optB86b-vdW predicts that HfSb2 [P4/nmm] has a density of states within about 0.4 eV of the Fermi level of 0.349 states/eV per atom. rMS-RPBEl predicts that a neutral Pt-on-Co antisite in Mn3Fe3CoPt [Pmm2] (32-atom cell) (remark: doubtful) has a density of states within about 0.4 eV of the Fermi level of 0.804 states/eV per atom, a spin polarisation near the Fermi level of 8.60 %, a net spin moment of the cell of 13.38 μB and a largest spin moment on one atom of 3.010 μB. BLYP predicts that AgCsF3 [Cmmm, #65] has a density of states within about 0.4 eV of the Fermi level of 0.303 states/eV per atom. vdW-DF2 gives Rh12Mn2WCr [I4/mmm, #139] a density of states within about 0.4 eV of the Fermi level of 1.012 states/eV per atom, a spin polarisation near the Fermi level of 28.07 % and a largest spin moment on one atom of 3.111 μB. r2SCAN predicts that WTaO4 [Pmn21, #31] has a density of states within about 0.4 eV of the Fermi level of 0.323 states/eV per atom. r2SCAN+rVV10 predicts that Ir3Si [I4/mcm, #140] has a density of states within about 0.4 eV of the Fermi level of 0.529 states/eV per atom. r2SCAN predicts that Zr5Pb3Te [P63/mcm] has a density of states within about 0.4 eV of the Fermi level of 0.469 states/eV per atom. HSE06 predicts that Zn11CoMg [P-1, #2] has a density of states within about 0.4 eV of the Fermi level of 0.265 states/eV per atom. vdW-DF3-opt2 gives Sn_{V} in CV2 [P-3m1, #164] (x_Sn = 8.33%) (remark: doubtful: the average over energy may be far from the value at the Fermi level itself, and can even change the other way) a density of states within about 0.4 eV of the Fermi level of 0.616 states/eV per atom. LDA predicts that a neutral O interstitial in NiCu15 [P-6m2] (48-atom cell) has a density of states within about 0.4 eV of the Fermi level of 0.350 states/eV per atom. PBEsol predicts that Al2InC [P63/mmc, #194] has a density of states within about 0.4 eV of the Fermi level of 0.177 states/eV per atom. r2SCAN predicts that VHf6Sb2 [P-62m, #189] has a density of states within about 0.4 eV of the Fermi level of 0.725 states/eV per atom, an elastic constant C11 of 140.3 GPa, an elastic constant C12 of 152.8 GPa, an elastic constant C13 of 85.81 GPa, an elastic constant C33 of 160.0 GPa and an elastic constant C44 of 83.34 GPa. HSE06 gives V_{N} (q = 0) (site 3 of 3) in W2Ta3N5 [P-6m2, #187] (40-atom supercell) a density of states within about 0.4 eV of the Fermi level of 0.314 states/eV per atom. r2SCAN gives Nb_{Mo} in CoRuMoTi3 [P4mm, #99] (on 1 of 4 sublattice sites) a density of states within about 0.4 eV of the Fermi level of 0.772 states/eV per atom. AM05 predicts that Ag5Al7 [Pm] has a density of states within about 0.4 eV of the Fermi level of 0.321 states/eV per atom. revTPSS gives Hf2ScB6 [P-31m, #162] a density of states within about 0.4 eV of the Fermi level of 0.169 states/eV per atom.